aluminium antimonide (AlSb), rhenium replacing aluminum, site fraction 1/16
functional: r²SCAN+rVV10
calculated maximum gap around the Fermi energy: 0.764 eV
calculated highest occupied to lowest unoccupied eigenvalue gap: 0.764 eV
measured: undoped AlSb (zincblende, F-43m): band gap = 1.6 eV (0 K)

Y₇CoI₁₂ in R3̄, no. 148, lutetium replacing yttrium (6-fold site), dopant: Lu, 7.14%
functional: r²SCANh
calculated maximum gap around the Fermi energy: 0.924 eV
calculated highest occupied to lowest unoccupied eigenvalue gap: 0.924 eV

KScTi₂O₆ in C2/c, no. 15
functional: DFT (PBEsol)
calculated maximum gap around the Fermi energy: 3.364 eV
calculated highest occupied to lowest unoccupied eigenvalue gap: 3.364 eV

NiVO₄ in Imma, no. 74, tin replacing vanadium, site fraction 1/6
functional: hybrid DFT (HSE06)
remark: doubtful
calculated maximum gap around the Fermi energy: 0.200 eV
calculated highest occupied to lowest unoccupied eigenvalue gap: 0.000 eV
cell spin magnetic moment: 1 μB
maximum spin magnetic moment on a single atom: 0.941 μB